DFT results

Crystal & Space group & Case & Theory & Remark & Result & observed \\
\hline
zinc-blende CdTe & F-43m & -2.4% uniaxial strain along [110] & DFT (PBE) & - & hole effective mass m_h* harmonically averaged over directions 0.143 m₀; strain energy per atom 2.675 meV/atom; uniaxial stress (tension positive) -0.955 GPa & unstrained CdTe (zincblende, F-43m): hole mass 0.63 m_e (300 K) \\
NiPdCoMn & Pmmm & +0.5% biaxial strain parallel to (001) & DFT-LDA & - & total magnetic moment per atom 1.31 μB/atom & - \\
LiBO2 & P21/c & - & PW91 & - & conduction-band effective mass 0.62 m₀ & - \\
Ti2PbCaO6 & P4mm & +1.5% [110] uniaxial strain, lateral dimensions fixed & DFT (PBE) & - & average nearest-neighbor distance ⟨d_NN⟩ 1.978 Å; shortest Pb–neighbor distance in the first coordination shell 2.484 Å; longest Pb–neighbour distance in the first coordination sphere 2.827 Å & - \\
Al4TiLa & P6/mmm & +4.5% [11-20] uniaxial strain & r²SCAN+SOC & - & V/N 20.6 Å^3/atom & - \\
In2GaAs3 & I-4m2 & - & DFT (PBEsol) & - & cell parameter a 4.204 Å; unit cell dimension c 17.88 Å; calculated density 5.507 g/cm³; average nearest-neighbor distance ⟨d_NN⟩ 2.555 Å; shortest As–neighbor distance in the first coordination shell 2.493 Å; longest As–neighbour distance in the first coordination sphere 2.624 Å & - \\
NaSbHf2O6 & I-42m & - & MACE-MPA-0 (machine-learned potential) & - & formation energy -2.72 eV/atom & - \\
MoW3O12 & Pmm2 & - & DFT (PBE) & - & cell parameter a 5.348 Å; b lattice parameter 10.70 Å; unit cell dimension c 4.020 Å; calculated density 6.060 g/cm³; average nearest-neighbor distance ⟨d_NN⟩ 1.831 Å; shortest W–neighbor distance in the first coordination shell 1.765 Å & - \\
HgZnS2 & P3m1 & +1% biaxial strain in the (10-10) plane & GW (G0W0 from PBE) & - & calculated direct gap E_g,dir 0.993 eV & - \\
ScB2N3 & P3m1 & - & rev-vdW-DF2 & - & V/N 9.2 Å^3/atom & - \\
Pb3Sn3C4Ge2 & P3m1 & external pressure of 1.5 GPa & DFT-LDA & - & density of states N(E) averaged over approximately E_F ± 0.4 eV 0.203 states/eV per atom & - \\
MoSSe & - & two-dimensional crystal & r2SCAN meta-GGA & - & E_vac − E_CBM 4.21 eV & - \\
GeSiO4 & Cmmm & - & revPBE & - & calculated direct gap E_g,dir 3.156 eV & - \\
Zn2Ru3FeSi2 & I4mm & - & MACE-MPA-0 (machine-learned potential) & without LO-TO splitting & maximum zone-center phonon frequency (no LO-TO splitting) 319 cm^-1 & - \\
Fe6NbGe6 & P6/mmm & - & DFT (PBE) & - & total magnetic moment per atom 0.91 μB/atom & - \\
V2MnCu6F18 & P-3m1 & - & PBE+U & - & total magnetic moment per atom 0.18 μB/atom & - \\
SnMgSi2O7 & C2 & shear strain of +1.12% between the [001] and [010] directions & DFT (PBE) & - & conduction-band effective mass 0.45 m₀ & - \\
GaAlN2 & P3m1 & +1.5% biaxial strain in the (0001) plane & DFT (PBE) & - & strain energy per atom 6.325 meV/atom; ⟨σ_∥⟩ (tension positive) 6.056 GPa & - \\
NbPbLaKO6 & F-43m & external pressure of 2.5 GPa & AM05 & doubtful: the average over energy may be far from the value at the Fermi level itself, and can even change the other way & density of states N(E) averaged over approximately E_F ± 0.2 eV 0.200 states/eV per atom & - \\
LiBPbO4 & I-4 & lattice fixed to that of LiBGeO4 & HSEsol & - & calculated bandgap 3.24 eV & - \\
SnNiAg2 & Pmm2 & - & RPBE & - & density of states N(E) averaged over approximately E_F ± 0.2 eV 0.568 states/eV per atom & - \\
Ge2PBr & - & two-dimensional crystal & DFT (PBE) & - & conduction-band effective mass 0.17 m₀ & - \\
AgAu2Co & C2/m & - & DFT (PBEsol) & - & total magnetic moment per atom 0.43 μB/atom & - \\
MgCdS2 & R-3m & - & PET-OMat-S (machine-learned potential) & - & V/N 19.4 Å^3/atom & - \\